Calculations on a-Ni60Al15O25 (melt-quenched, begun with parallel moments) with PBEsol (remark: its elements have begun to separate, so it may depend on the cell's size; a learned potential made the glass) yield an average size of the atomic magnetic moments of 0.37 μB and a peak magnitude of the atomic magnetic moments of 0.88 μB.
With LDA on PBEsol geometries, we obtain for amorphous Co50W50 (melt-quenched, begun with parallel moments) (remark: a learned potential made the glass) an average size of the atomic magnetic moments of 0.00 μB and a peak magnitude of the atomic magnetic moments of 0.14 μB.